DFT results

B3LYP-D4/C-PCM gives the fourth transition state in the aqueous cleavage of the Sn-O bond of Sn(CH3)(OH)2-OSn(OH)2CH3 (a cluster model of a tin-oxo resist) by HF2⁻ (3 further explicit waters, etchant at 1 mol/L, a path on which the metal first binds the new group; at this point: Sn-O breaks) a d(Sn–O) for the bond to the leaving group of 2.775 Å and an imaginary frequency magnitude of 51 cm^-1.
ωB97X-D3(BJ) predicts that gaseous Sn(OtBu) (name: (tert-butoxo)tin) has a Sn-O internuclear distance of 1.970 Å.
B3LYP-D4/C-PCM gives the second intermediate in the aqueous cleavage of the Sn-O bond of Sn(CH3)(OH)2-OSn(OH)2CH3 (a cluster model of a tin-oxo resist) by H2O2 (keeping its O-O bond) (3 further explicit waters, etchant at 1 mol/L, a path on which the metal first binds the new group; at this point: with the bond whole and a new group other than water on the metal) a d(Sn–O) for the bond to the leaving group of 2.121 Å.
B3LYP-D4/C-PCM predicts that the second transition state in the aqueous cleavage of the Sn-O bond of Sn(OH)3-OIn(OH)2(H2O) (a cluster model of an oxide of In, Ga, Zn or Sn, such as IGZO or ITO) by F⁻ (3 further explicit waters, etchant at 1 mol/L, a path on which the metal first binds the new group; at this point: Sn-O breaks) has a d(Sn–O) for the bond to the leaving group of 3.085 Å and an imaginary frequency magnitude of 89 cm^-1.
ωB97X-D3(BJ) gives gaseous SnOCl2⁻ (doublet, anion of: dichlorooxotin) a Sn-O internuclear distance of 1.894 Å, a distance between the central Sn atom and a coordinating Cl atom of 2.443 Å, a bond angle ∠(Cl–Sn–Cl) of 97 °, a narrowest Cl–Sn–O angle of 110 ° and a maximum Cl–Sn–O valence angle of 111 °.
B3LYP-D4/C-PCM predicts that the first transition state in the aqueous cleavage of the Sn-O bond of Sn(OH)3-OZn(OH)(H2O)2 (a cluster model of an oxide of In, Ga, Zn or Sn, such as IGZO or ITO) by H2O2 (keeping its O-O bond) (3 further explicit waters, etchant at 1 mol/L, a path on which the metal first binds the new group; at this point: Sn-O forms and H transfer) has a d(Sn–O) for the bond to the leaving group of 2.073 Å, an imaginary frequency magnitude of 82 cm^-1, a r(Sn–O, forming) of 3.137 Å and a bond angle between the attacking and departing groups of 80 °.
B3LYP-D4/C-PCM gives the first intermediate in the aqueous cleavage of the Sn-O bond of Sn(OH)3-OIn(OH)2(H2O) (a cluster model of an oxide of In, Ga, Zn or Sn, such as IGZO or ITO) by H2O2 (keeping its O-O bond) (3 further explicit waters, etchant at 1 mol/L, a path on which the metal first binds the new group; at this point: with the bond whole and a new group other than water on the metal) a d(Sn–O) for the bond to the leaving group of 2.135 Å.
B3LYP-D4/C-PCM predicts that the reaction intermediate for Sn–O bond cleavage by F⁻ in Sn(OH)3-OSn(OH)3 (SnO2 cluster model) in aqueous solution (no further explicit waters, etchant at 1 mol/L, a path on which the metal first binds the new group; at this point: with the bond whole and a new group other than water on the metal) has a d(Sn–O) for the bond to the leaving group of 2.052 Å, an interatomic distance between Sn and F in the new bond of 2.034 Å and a ∠(new ligand–central atom–leaving group) of 178 °.
B3LYP-D4/C-PCM predicts that the second intermediate in the aqueous cleavage of the Sn-O bond of Sn(OH)2F-OSn(OH)3 (a cluster model of SnO2) by HF with H3O⁺ (3 further explicit waters, etchant at 1 mol/L, its parts already together, a path on which the metal first binds the new group; at this point: with the bond whole and a new group other than water on the metal) has a d(Sn–O) for the bond to the leaving group of 2.385 Å.
B3LYP-D4/C-PCM predicts that the transition state in the aqueous cleavage of the Sn-O bond of Sn(OH)3-OSn(OH)3 (a cluster model of SnO2) by acid hydrolysis with H3O⁺ (6 further explicit waters, etchant at 1 mol/L, hydrolysis; at this point: Sn-O breaks) has a d(Sn–O) for the bond to the leaving group of 3.372 Å and an imaginary frequency magnitude of 65 cm^-1.
PBE0-D3(BJ) gives gaseous Sn(OEt)4 a d_Sn-O (central atom-ligand bond) of 1.949 Å, a q_IAO of the central Sn of 1.80 e and a Bader partial charge on the Sn centre of 2.44 e.
ωB97X-D3(BJ) predicts that gaseous Sn(OH)(Me-amd) (name: (N,N'-dimethylacetamidinato)(hydroxo)tin) has a Sn-O internuclear distance of 1.992 Å, a distance between the central Sn atom and a coordinating N atom of 2.242 Å, a bond angle ∠(N–Sn–N) of 59 ° and a θ(N–Sn–O) of 96 °.